First-principles data

Q: What does r2SCAN+DMFT at 600 K with a fixed double counting give for Mn2Ga3 in P4/m?
A: The resistivity's change with a tenth of the assumed scattering rate is 0.00 %, the paramagnet's power factor at 600 K by DMFT is 0.0 μW/(cm K²) and the paramagnet's electronic thermal conductivity at 600 K by DMFT is 7.9 W/(m K).

Task: estimate the r2SCAN+DMFT at 600 K with J = 1.1 eV and a fixed double counting result for Y2Mn5Co12 in R-3m (j: 1.1, double counting: fixed, bands: r2scan, kelvin: 600).
Answer: resistivity's change with a tenth of the assumed scattering rate 3 %, paramagnet's power factor at 600 K by DMFT 0.4 μW/(cm K²) and paramagnet's electronic thermal conductivity at 600 K by DMFT 11.0 W/(m K)

Q: What does PBEsol+DMFT at 600 K give for Ba4Ag3Mn2O4S4 in Ibam?
A: The resistivity's change with a tenth of the assumed scattering rate is 7 %, the paramagnet's electronic thermal conductivity at 600 K by DMFT is 0.7 W/(m K) and the paramagnet's power factor at 600 K by DMFT is 0.0 μW/(cm K²).

Q: What does r2SCAN+DMFT at 600 K with a fixed double counting give for LaCo2Ge2 in I4/mmm?
A: The resistivity's change with a tenth of the assumed scattering rate is 77 %.

Q: What does r2SCAN+DMFT at 600 K with a fixed double counting give for Zr3Ti2Ga3 in P6_3/mcm?
A: The resistivity's change with a tenth of the assumed scattering rate is 78 %.

Q: What does r2SCAN+DMFT at 600 K with a fixed double counting give for V3Mn3Si2 in R32?
A: The resistivity's change with a tenth of the assumed scattering rate is 86 %.

Task: estimate the r2SCAN+DMFT at 600 K with a fixed double counting result for Mn4RuAl5 in Pmmm.
Answer: resistivity's change with a tenth of the assumed scattering rate 10 %, paramagnet's power factor at 600 K by DMFT 0.8 μW/(cm K²) and paramagnet's electronic thermal conductivity at 600 K by DMFT 9.8 W/(m K)

Task: estimate the r2SCAN+DMFT at 600 K with a fixed double counting result for Mn2VGa in Fm-3m.
Answer: resistivity's change with a tenth of the assumed scattering rate 15 % and paramagnet's electronic thermal conductivity at 600 K by DMFT 7.0 W/(m K)

Q: What does r2SCAN+DMFT at 600 K with a fixed double counting give for Al2Ti7O15 in C2/m (double counting: fixed, bands: r2scan, kelvin: 600)?
A: The resistivity's change with a tenth of the assumed scattering rate is 65 %.

Task: estimate the r2SCAN+DMFT at 600 K with a fixed double counting result for MnNi3Ge2 in P6_3/mmc.
Answer: resistivity's change with a tenth of the assumed scattering rate 9 %, paramagnet's power factor at 600 K by DMFT 2.4 μW/(cm K²) and paramagnet's electronic thermal conductivity at 600 K by DMFT 13.2 W/(m K)

Task: estimate the r2SCAN+DMFT at 600 K with J = 0.5 eV and a fixed double counting result for Mn3Co4Ga in I4/mmm (j: 0.5, double counting: fixed, bands: r2scan, kelvin: 600).
Answer: resistivity's change with a tenth of the assumed scattering rate 12 %, paramagnet's power factor at 600 K by DMFT 1.6 μW/(cm K²) and paramagnet's electronic thermal conductivity at 600 K by DMFT 14.7 W/(m K)

Q: What does r2SCAN+DMFT at 600 K with a fixed double counting give for Fe5Ni4 in I4/mmm?
A: The resistivity's change with a tenth of the assumed scattering rate is 7 %, the paramagnet's power factor at 600 K by DMFT is 0.0 μW/(cm K²) and the paramagnet's electronic thermal conductivity at 600 K by DMFT is 20.2 W/(m K).

Task: estimate the r2SCAN+DMFT at 600 K with a fixed double counting result for TbWFe11 in Imm2.
Answer: resistivity's change with a tenth of the assumed scattering rate 7 % and paramagnet's electronic thermal conductivity at 600 K by DMFT 15.2 W/(m K)

Q: What does r2SCAN+DMFT at 600 K with a fixed double counting give for ZrFe6Ge6 in P6/mmm?
A: The resistivity's change with a tenth of the assumed scattering rate is 13 %, the paramagnet's power factor at 600 K by DMFT is 0.1 μW/(cm K²) and the paramagnet's electronic thermal conductivity at 600 K by DMFT is 11.3 W/(m K).

Q: What does r2SCAN+DMFT at 600 K with a fixed double counting give for ThCo3 in R-3m?
A: The resistivity's change with a tenth of the assumed scattering rate is 59 %.

Q: What does r2SCAN+DMFT at 600 K give for Ca4Ru6O19 in I23 (double counting: following, bands: r2scan, kelvin: 600)?
A: The resistivity's change with a tenth of the assumed scattering rate is 23 % and the paramagnet's electronic thermal conductivity at 600 K by DMFT is 3.0 W/(m K).